DFT results

crystal  case  functional  substitution energy [eV]
rocksalt HfN  niobium-on-hafnium substitution (Nb_Hf), 1 out of 27  PET-OMat-S (machine-learned potential)  1.35